ordered Hf0.5Ti0.5O2 (Pc) by r2SCAN -> average distance from the Ti site to its 7 nearest neighbors 2.125 Å
ZrTiO4 (Pc) by PBEsol -> average distance from the Ti site to its 7 nearest neighbors 2.126 Å
TiO2 (Pca21), on the lattice of HfO2 by LDA -> average distance from the Ti site to its 7 nearest neighbors 2.135 Å
TiFe3B4 (Pm) by PBE -> average distance from the Ti site to its 7 nearest neighbors 2.284 Å